Simulation summary

C_O + H near the interface of amorphous Al2O3 on amorphous InGaZn4O7 (distance from interface 1 into the amorphous InGaZn4O7: 1.9 Å) was studied in HSE06 hybrid DFT (remark: one site in one model; includes a wider rearrangement of the stack; the passivant doesn't stay bonded at the defect; its depth differs with its charge; not checked against measurements), where its Eb(H) at constant q = +2 (vs. free H atom, Eb > 0 means bound) equals 2.09 eV.
Within r2SCAN meta-GGA, P on Si's site with added H near the interface of SiO2 on the polar faces of 4H-SiC (5.8 Å into the 4H-SiC from interface 1, the Si face, (0001), of 4H-SiC against SiO2) (remark: one site in one model; not checked against measurements) is found to have an Eb(H) at constant q = +1 (vs. free H atom, Eb > 0 means bound) of -0.61 eV.
Within HISS, a near-interface Ga dangling bond (three N neighbours) with an extra H, Si3N4 on polar-face GaN (Ga-face GaN(0001)/Si3N4, interface no. 1, 0.6 Å on the GaN side) (remark: one site in one model; a lower structure may be missing; a form with H as a separate proton is probably lower; not checked against measurements) is found to have an Eb(H) at constant q = 0 (vs. free H atom, Eb > 0 means bound) of 3.47 eV and a binding energy (BE) relative to gas-phase atomic H (EF − E_VBM = 0 in GaN, positive means bound) of 0.46 eV.
F on N's site with added H near the interface of Al2O3 on GaN(0001) (Ga-face GaN(0001)/Al2O3, interface no. 1, 6.2 Å on the GaN side) was studied in HISS (remark: one site in one model; not checked against measurements), where its Eb(H) at constant q = +1 (vs. free H atom, Eb > 0 means bound) equals 2.74 eV, its binding energy (BE) relative to gas-phase atomic H (EF − E_VBM = 0 in GaN, positive means bound) equals 2.81 eV, its BE w.r.t. free H atom (positive = bound, midgap EF in GaN) equals 1.45 eV and its energy cost of removing the bound H as a free atom with EF at the conduction band edge of GaN equals 1.53 eV.
Sn on Ga's site with added H near the interface of amorphous SiO2 on β-Ga2O3(-201) (2.6 Å into β-Ga2O3 from interface 1) was studied in r2SCAN meta-GGA (remark: one site in one model; includes a wider rearrangement of the stack; not checked against measurements), where its binding energy (positive if bound) relative to a free H atom (Fermi level at the CBM of β-Ga2O3) equals 1.74 eV.
near-interface B_Si–H complex in HfO2/SiO2/Si0.75Ge0.25(001) with Si0.75Ge0.25 strained to Si (0.0 Å into the Si0.75Ge0.25 from interface 1, its upper (001) face against SiO2) was studied in r2SCAN meta-GGA (remark: one site in one model; not checked against measurements), where its Eb(H) at constant q = 0 (vs. free H atom, Eb > 0 means bound) equals 3.14 eV, its binding energy (BE) relative to gas-phase atomic H (EF − E_VBM = 0 in Si0.75Ge0.25, positive means bound) equals 3.14 eV, its BE w.r.t. free H atom (positive = bound, midgap EF in Si0.75Ge0.25) equals 3.02 eV and its energy cost of removing the bound H as a free atom with EF at the conduction band edge of Si0.75Ge0.25 equals 2.74 eV.
Within HSE06 hybrid DFT, a complex of hydrogen with silicon-site titanium close to where Si4O5N2 meets (001)-oriented Si (3.1 Å deep in Si, measured from interface 1) (remark: one site in one model; not checked against measurements) is found to have an Eb(H) at constant q = 0 (vs. free H atom, Eb > 0 means bound) of 2.13 eV, an Eb(H) at constant q = -1 (vs. free H atom, Eb > 0 means bound) of 2.07 eV, an Eb vs. free H atom (EF at Si midgap, positive if bound) of 2.13 eV and an energy gained on binding a free hydrogen atom when the Fermi level lies at the conduction band minimum of silicon of 2.07 eV.
an O vacancy with added H near the interface of amorphous HfO2 on amorphous In3GaZn2O8 (0.1 Å into the amorphous HfO2 from interface 1) was studied in r2SCAN meta-GGA (remark: one site in one model; the defect moves or rebonds away from this site; a lower structure may be missing; the passivant doesn't stay bonded at the defect; includes a wider rearrangement of the stack; not checked against measurements), where its Eb(H) at constant q = +2 (vs. free H atom, Eb > 0 means bound) equals 0.09 eV.
an O vacancy with added H near the SiO2/Si(001) interface (0.3 Å deep in Si, measured from interface 1) was studied in HSE06 hybrid DFT (remark: one site in one model; not checked against measurements), where its Eb(H) at constant q = +1 (vs. free H atom, Eb > 0 means bound) equals 4.69 eV, its Eb vs. free H atom (EF = EV of Si, positive if bound) equals 1.90 eV, its Eb vs. free H atom (EF at Si midgap, positive if bound) equals 1.34 eV and its energy gained on binding a free hydrogen atom when the Fermi level lies at the conduction band minimum of silicon equals 1.34 eV.
C_O + H near the interface of amorphous Al2O3 on amorphous InGaZnO4 (distance from interface 2 into the amorphous InGaZnO4: 0.1 Å) was studied in HSE06 hybrid DFT (remark: one site in one model; its depth differs with its charge; not checked against measurements), where its Eb(H) at constant q = 0 (vs. free H atom, Eb > 0 means bound) equals 2.65 eV and its Eb(H) at constant q = -1 (vs. free H atom, Eb > 0 means bound) equals 4.07 eV.
a Si vacancy with added H near the interface of HfSiO4 on Si(001) (3.1 Å into the Si from interface 1, the upper (001) face of Si against HfSiO4) was studied in HISS (remark: one site in one model; includes a wider rearrangement of the stack; the defect moves or rebonds away from this site; its depth differs with its charge; not checked against measurements), where its Eb vs. free H atom (EF = EV of Si, positive if bound) equals 2.25 eV.
an O vacancy with added H near the interface of monoclinic HfO2(001) on amorphous SiO2 (distance from interface 1 into the amorphous SiO2: 0.6 Å) was studied in HSE06 hybrid DFT (remark: one site in one model; the passivant doesn't stay bonded at the defect; a nearby site is lower; a lower state of another sort isn't counted; includes a wider rearrangement of the stack; not checked against measurements), where its binding energy (positive if bound) relative to a free H atom (Fermi level at the VBM of monoclinic HfO2) equals 4.66 eV and its binding energy (positive if bound) relative to a free H atom (Fermi level at mid-gap of monoclinic HfO2) equals 1.82 eV.
a nitrogen dangling bond with three Ga neighbours plus an added H atom, near the interface of a HfO2 on GaN(0001) stack (N-face GaN(000-1)/HfO2, interface no. 2, 1.2 Å on the GaN side) was studied in HSE06 hybrid DFT (remark: one site in one model; a lower structure may be missing; not checked against measurements), where its Eb(H) at constant q = 0 (vs. free H atom, Eb > 0 means bound) equals 4.69 eV, its binding energy (BE) relative to gas-phase atomic H (EF − E_VBM = 0 in GaN, positive means bound) equals 4.69 eV, its BE w.r.t. free H atom (positive = bound, midgap EF in GaN) equals 3.79 eV and its energy cost of removing the bound H as a free atom with EF at the conduction band edge of GaN equals 2.19 eV.
N on Si's site with added H near the interface of pseudomorphic Si0.75Ge0.25 on Si(001) (7.9 Å deep in Si0.75Ge0.25, measured from interface 1) was studied in HISS (remark: one site in one model; the passivant doesn't stay bonded at the defect; not checked against measurements), where its Eb(H) at constant q = 0 (vs. free H atom, Eb > 0 means bound) equals 2.76 eV, its binding energy (BE) relative to gas-phase atomic H (EF − E_VBM = 0 in Si0.75Ge0.25, positive means bound) equals 2.57 eV, its BE w.r.t. free H atom (positive = bound, midgap EF in Si0.75Ge0.25) equals 2.76 eV and its energy cost of removing the bound H as a free atom with EF at the conduction band edge of Si0.75Ge0.25 equals 2.43 eV.